According to PBEsol on HSE06 geometries, Te(Si) in Si (charge +1, spin 1/2, about Td symmetry, nucleus: Si with 4 Si at 2.35 to 2.36 Å, 3.64 Å from the atom with the most spin, mean of 12 alike) (remark: probably depends on the cell's size; sensitive to the k-mesh; the isotropic part lacks core polarization) has an isotropic ²⁹Si hyperfine coupling a of -4.95 MHz and an axial ²⁹Si hyperfine coupling b (A∥ = a + 2b) of -0.23 MHz. According to DD-PBE0 on HSE06 geometries, the (B(Si) + Al(Si)) complex in quartz (SiO2) (P3221) (charge -1, spin 1/2, about C1 symmetry, nucleus: Si with 4 O at 1.60 to 1.62 Å, 3.61 Å from the atom with the most spin) (remark: HSE06, which gave the structure, may spread the hole too far; the isotropic part lacks core polarization) has an isotropic ²⁹Si hyperfine coupling a of 0.32 MHz and an axial ²⁹Si hyperfine coupling b (A∥ = a + 2b) of -0.57 MHz. At the PBEsol on HSE06 geometries level, V(C) in 4H-SiC (4H polytype, charge -1, spin 1/2, on the quasi-cubic site of C, about Cs symmetry, nucleus: Si with 3 C at 1.95 to 2.07 Å and 1 Si at 2.55 Å, 2.77 Å from the atom with the most spin) (remark: rough, as it's sensitive to the k-mesh; the isotropic part lacks core polarization) shows an isotropic ²⁹Si hyperfine coupling a of -2.07 MHz and an axial ²⁹Si hyperfine coupling b (A∥ = a + 2b) of -3.24 MHz. At the DD-PBE0 on HSE06 geometries level, P on Ge's site next to a vacancy of Si in zinc-blende SiGe (F-43m) (an ordered alloy, charge -2, spin 1/2, about Cs symmetry, nucleus: Si with 4 Ge at 2.40 to 2.42 Å, 6.32 Å from the atom with the most spin, mean of 2 alike) (remark: the isotropic part lacks core polarization) shows an isotropic ²⁹Si hyperfine coupling a of -11.4 MHz and an axial ²⁹Si hyperfine coupling b (A∥ = a + 2b) of -2.34 MHz. At the DD-PBE0 on HSE06 geometries level, Ti(i) in beta-Si3N4 (charge 0, spin 1, about Ci symmetry, nucleus: Si with 4 N at 1.73 to 1.74 Å, 3.47 Å from the atom with the most spin, mean of 2 alike, the lower in isotropic coupling's size of 2 such) (remark: this charge is never the stable one; the isotropic part lacks core polarization) shows an isotropic ²⁹Si hyperfine coupling a of -2.30 MHz and an axial ²⁹Si hyperfine coupling b (A∥ = a + 2b) of 0.53 MHz. According to r²SCAN on HSE06 geometries, the (V(N) + F(O)) complex in Si2N2O (Cmc21) (charge -1, spin 1/2, about C1 symmetry, nucleus: Si with 1 O at 1.63 Å and 3 N at 1.72 to 1.73 Å, 2.99 Å from the atom with the most spin) (remark: the isotropic part lacks core polarization) has an isotropic ²⁹Si hyperfine coupling a of -34.9 MHz and an axial ²⁹Si hyperfine coupling b (A∥ = a + 2b) of -2.08 MHz.